tetragonal CdMoTeO6 in #113 / HSEsol / formation enthalpy: -1.52 eV per atom
CdI2-type TiCl2 in P-3m1 / MS2 / formation enthalpy: -1.71 eV per atom [measured: formation enthalpy = -123 kcal/mol (298 K)]